Calculated properties

zinc-blende GaN (space group F-43m), +1.2% biaxial strain in the (110) plane by HSE06@PBE → calculated band gap 2.81 eV [measured: unstrained GaN (cubic, F-43m): band gap 3.3 eV]
ordered Zr2Al0.5In0.5N (space group P-6m2) by r²SCAN → density 6.551 g/cm³, mean distance to the nearest neighbour 2.465 Å, lattice constant a 3.271 Å, lattice constant c 14.63 Å, mean distance from the Zr site to its 3 nearest neighbours 2.273 Å
WC-type MoN (space group P-6m2), +2.4% biaxial strain in the (0001) plane by PET-MAD-S 1.6 (machine-learned potential) → lowest optical phonon at the zone centre (negative if imaginary) 314.4 cm⁻¹
ScVZn2 (space group P4/mmm) by PBEsol → magnetic moment 0.39 μB/atom
hcp Cd, under uniaxial strain of +2.25% in the [11-20] direction by PET-MAD-S 1.6 (machine-learned potential) (remark: without LO-TO splitting) → highest zone-center phonon 93 cm-1
AlGa3N4 (space group Pm-3m) by PBE → calculated band gap 0.69 eV [measured: Al0.25Ga0.75N (alloy, amorphous): optical gap 4.1 eV (film, from transmission cutoff near 300 nm, UV-visible transmission)]
Ru4GeSi3 (space group R3) by PBE → formation energy -0.51 eV/atom
LiVOF3 (space group P21) by PBE+U → largest spin moment on one atom 1.080 μB
3C-SiC by PET-MAD-S 1.6 (machine-learned potential) → energy relative to the R3m structure -2.11 meV/atom
WAl2 (space group Fm-3m) by PBE → lowest optical phonon at the zone centre (negative if imaginary) 257.2 cm⁻¹
geversite (PtSb2), +1% (001) biaxial strain by PET-OMat-S (machine-learned potential) → energy relative to the unstrained cell 2.993 meV/atom, mean in-plane stress, positive in tension 1.984 GPa
WReS3Se, two-dimensional (2D) nanosheet, in-plane uniaxial ε = +3%, ⊥ shortest lattice translation by rev-vdW-DF2 → density of states within about 0.2 eV of the Fermi level 0.518 states/eV per atom
Sb2SeTe2, two-dimensional (2D) nanosheet, in-plane ε_xx = ε_yy = +3% by PBE (remark: doubtful) → ionization potential 5.21 eV
TiW2NbC4 (space group Pmm2), under 5 GPa by revPBE → density of states within about 0.2 eV of the Fermi level 0.617 states/eV per atom
YSc2N3 (space group I4/mmm), -2.25% (110) biaxial strain by PBEsol → density of states within about 0.2 eV of the Fermi level 0.030 states/eV per atom, energy relative to the unstrained cell 18.97 meV/atom, mean in-plane stress, positive in tension -11.32 GPa
SrFe2ZrO6 (space group Imm2), -0.5% (001) biaxial strain by rigid-ion Morse (force field) → energy relative to the unstrained cell 0.478 meV/atom, mean in-plane stress, positive in tension -1.327 GPa